Calculated properties

WC run on wurtzite CdTe (P63mc), -0.8% biaxial strain in the (0001) plane finished: softest optical mode frequency at q = 0 (negative if unstable) = 24.84 cm-1
PBEsol run on Ti2NbN3 (Pmmm) finished: average volume per atom = 9.7 Å³ per atom
GLLB-SC run on tetragonal Ca1 O4 Zn3 (#121), +1% uniaxial strain parallel to [100] finished: hole effective mass (harmonic mean over directions) = 1.385 mₑ
r2SCAN run on monoclinic Ga1 In2 N4 Y1 (#6), +2% uniaxial strain parallel to [001] finished: elastic strain energy = 2.672 meV per atom, longitudinal stress in uniaxial tension (+) or compression (−) = 2.981 GPa
r2SCAN run on monoclinic Mg2 O3 Zn1 (#12), ordered, space group C2/m, 44% unlike pairs finished: density = 4.761 g/cc, mean nearest-neighbour (NN) spacing = 2.098 angstrom, a-axis length = 15.51 angstrom, cell parameter along the b axis = 2.989 angstrom, unit-cell edge length c = 5.168 angstrom, interaxial angle β in the conventional cell = 109.4 deg
LDA run on B20 nickel monosilicide (#198), -3% uniaxial strain parallel to [111] (remark: doubtful: the k-mesh, or the interpolation on it, may be too coarse) finished: average DOS within approximately ±0.2 eV of the Fermi level = 0.340 states/eV per atom
r2SCAN+rVV10 run on CdSn3O4 (P4mm), on the lattice of MgSn3O4 finished: theoretical E_gap = 0.23 eV
r2SCAN run on orthorhombic As2 Ga1 In2 P1 (#44) finished: average volume per atom = 25.6 Å³ per atom